First-principles data

1. rock salt CdS [Fm-3m, cubic], at 3 GPa: PBE0 calculated VBM–CBM gap 1.7 eV [experimental value: CdS (P63mc) at ambient pressure: band gap = 2.42 eV (bulk)]
2. rhombohedral KNbS3 [R3m, rhombohedral]: PBE formation energy from the elements -1.2 eV atom⁻¹
3. fcc Pt: PBE compression modulus 250 GPa [experimental value: bulk modulus = 278.3 GPa (fcc)]
4. trigonal CdHgSeTe [P3m1, trigonal], -3% biaxial strain in the (0001) plane: PBE+D3(BJ) V/N 31 Å³ per atom
5. tetragonal Ba2O6SnTi [P4/mmm, tetragonal]: PBE formation energy from the elements -2.6 eV atom⁻¹
6. C15 CaAl2 [Fd-3m], at 2 GPa: LAK electronic density of states near the Fermi level (within about 0.2 eV) 0.391 states/eV per atom
7. BAlN2 [Cm]: HSE06@PBE calculated VBM–CBM gap 5.6 eV
8. tetragonal Ba4O12SbScTa2 [P4/mmm, tetragonal], +2% uniaxial strain along [110]: PBEsol unit-cell edge length a 5.884 Å, cell parameter along the c axis 8.333 Å, density 7.312 g/cm3, average nearest-neighbor distance ⟨dNN⟩ 2.181 Å, shortest Sc nearest-neighbour distance 2.001 Å, distance from scandium to the furthest atom in its first coordination sphere 2.213 Å